Simulation summary

DFT-r2SCAN predicts that BaPd2P2 (Cmme, #67) has a density of states within about 0.4 eV of the Fermi level of 0.516 states/eV per atom. DFT-HSE06 gives the (11-20) surface of NbCu2 (P6/mmm) (4.2 Å film) a density of states within about 0.2 eV of the Fermi level of 0.805 states/eV per atom.